Simulation summary

r2SCAN shifted to the HSE06 gap run on Na2CuH3 (Cmce, no. 64) finished: refractive index at long wavelengths = 1.98, electronic permittivity = 3.92, refractive index at 589 nm = 2.08, birefringence at long wavelengths = 0.078, birefringence at 589 nm = 0.102, Abbe number = 13
r2SCAN+U shifted to the HSE06 gap run on BaUO3 (Imma, no. 74) finished: refractive index at long wavelengths = 2.04, electronic permittivity = 4.17, refractive index at 589 nm = 2.10, birefringence at long wavelengths = 0.007, birefringence at 589 nm = 0.006, onset of direct absorption at 1 per μm = 3.05 eV
r2SCAN+rVV10 shifted to the HSE06 gap run on AgHg2InBr4 (P1, no. 1) finished: refractive index at long wavelengths = 2.36, electronic permittivity = 5.58, refractive index at 589 nm = 2.51, birefringence at long wavelengths = 0.421, birefringence at 589 nm = 0.404, onset of direct absorption at 1 per μm = 1.54 eV
r2SCAN+rVV10 shifted to the HSE06 gap run on K2Pt(OH)6 (P-3, no. 147) finished: refractive index at long wavelengths = 1.74, electronic permittivity = 3.01, refractive index at 589 nm = 1.76, birefringence at long wavelengths = 0.046, birefringence at 589 nm = 0.050, Abbe number = 38